Computed values

H2O adsorbed on Ru(0001) precovered with 11.8 O per nm², 1.02 nm² cell by rev-vdW-DF2 (remark: the layer rearranges into a higher form than its reference, and a lower one may exist) → nearest-neighbour O_ads–Ru_surf distance 2.19 Å, adsorbate O–H bond length 0.98 Å
model native oxide of Mo: a-MoO3, 4.1 OH nm⁻², reaction [C4H9S]* + Hf(NMe2)4 → NMe2* + [C4H9S]Hf(NMe2)3 (Hf(NMe2)4 = tetrakis(dimethylamido)hafnium) at a full inhibitor layer of butanethiol (bound by BuSH + OH* → C4H9S* + H2O; 4.1 per nm²), less one molecule per cell,, 1.46 nm² cell by optB88-vdW//r²SCAN+rVV10 (remark: not checked against measurements; in the adsorbed product the ligand only bridges to the surface; one patch of a glass that a learned potential made) → reaction energy to the adsorbed products, relative to the separated reactants -0.61 eV
W (110), bare, reaction HfCp(NMe2)3 → C11H22HfN3* + H* (by C-H scission; HfCp(NMe2)3 = (cyclopentadienyl)tris(dimethylamido)hafnium) at a full inhibitor layer of C6H6 (bound by C6H6 → C6H5* + ½ H2; 2.7 per nm²), less one molecule per cell,, 1.48 nm² cell by r²SCAN+rVV10 (remark: not checked against measurements) → TS energy relative to separated reactants -0.76 eV, ΔE‡ (from the adsorbed state) 1.44 eV, shift of the transition-state energy by the inhibitor, inhibited less uninhibited surface, each at its best site 2.46 eV, reaction energy to the adsorbed products, relative to the separated reactants -2.09 eV
AgSr (Pnma), r2SCAN structure, axes b < c < a by LAK → areal ballistic conductance for transport normal to the (111) plane 0.347 ×10¹⁵ S/m²